Crystal  Space group  System  Theory  Remark  Result
2H-AlN  -  Al-site Zn paired with Al-site Zn, charge 0, spin 1, about Cs symmetry, nucleus: N with 2 Al at 1.86 to 1.87 Å and 2 Zn at 1.98 to 2.20 Å, with the most spin  DD-PBE0 on HSE06 geometries  sensitive to the k-mesh  isotropic ¹⁴N hyperfine coupling a 9.28 MHz; axial ¹⁴N hyperfine coupling b (A∥ = a + 2b) 15.3 MHz; quadrupole coupling eQVzz/h of ¹⁴N 5.60 MHz; net spin on the atom (in its Voronoi cell) 0.668 electrons
h-BN  P63/mmc  B on N's site next to Be on B's site, at the measured lattice, charge 0, spin 1/2, about Cs symmetry, nucleus: N with 3 B at 1.45 Å, 3.3 Å from the atom with the most spin  HSE06  -  isotropic ¹⁴N hyperfine coupling a 2.29 MHz; axial ¹⁴N hyperfine coupling b (A∥ = a + 2b) 0.68 MHz; quadrupole coupling eQVzz/h of ¹⁴N -0.05 MHz; net spin on the atom (in its Voronoi cell) 0.013 electrons; net s spin on the atom (in its PAW sphere) 0.001 electrons; net p spin on the atom (in its PAW sphere) 0.007 electrons